Within r²SCAN+rVV10, a C atom (bonded to 2 H, N and C; C-N 1.47 Å, C-C 1.52 Å; one of 2 alike) of intact adsorbed SiH2(NEt2)2 on Ru(0001) surface with a 1/4 ML p(2×2) oxygen adlayer in hcp hollow sites (coverage 0.57 per nm²) (remark: partly dissociated, with a bond stretched by over 18%; at best metastable, as a reacted form is lower; a bond of the surface opens) is found to have a minimum C–H bond length of 1.09 Å, a maximum C–H bond length of 1.10 Å and a height above the topmost non-hydrogen atom of the adsorbate-free surface of 2.5 Å. Within r²SCAN+rVV10, a C atom (bonded to 3 H and O; one of 4 alike) of intact adsorbed Hf(OMe)4 on hydroxylated m-ZrO2(-111) at a bridging OH coverage of 4.5 nm⁻² (coverage 0.75 per nm²) (remark: a bond of the surface opens) is found to have a minimum C–H bond length of 1.09 Å, a maximum C–H bond length of 1.10 Å, a C–O bond length of 1.40 Å and a height above the topmost non-hydrogen atom of the adsorbate-free surface of 4.0 Å. Within r²SCAN+rVV10, a C atom (in C2H6Al; bonded to 3 H and Al; one of 2 alike) of reacted AlMe3 (split into C2H6AlCl (with Cl from the slab, on Cl) and CH3 (on Si)) on Si0.5Ge0.5(100)-(2×1):Cl with one Cl per dimer atom (coverage 0.82 per nm²) (remark: one random arrangement of the alloy; other products may be lower) is found to have a minimum C–H bond length of 1.09 Å, a maximum C–H bond length of 1.10 Å, a C–Al bond length of 1.94 Å and a height above the topmost non-hydrogen atom of the adsorbate-free surface of 2.0 Å. A C atom (bonded to 3 H and C; C-C 1.53 Å; one of 3 alike) of intact adsorbed W(NtBu)2(NMe2)2 on beta-Si3N4 (0001) (clean surface) (coverage 0.67 per nm²) was studied in r²SCAN+rVV10 (remark: the surface is metastable, as it has a lower form; partly dissociated, with a bond stretched by over 18%), where its minimum C–H bond length equals 1.08 Å, its maximum C–H bond length equals 1.09 Å and its height above the topmost non-hydrogen atom of the adsorbate-free surface equals 3.0 Å.